Computed values

r2SCAN meta-GGA run on amorphous InGaZnO4 cooled from the melt at 270 K/ps, In atom (bonded to 6 O at 2.05 to 2.28 Å), pristine, quenched model 8 (remark: such values missed their lab check, which had only other elements; a learned potential made the glass) finished: quadrupole coupling C_Q of ¹¹⁵In = -206 MHz, field-gradient asymmetry η = 0.56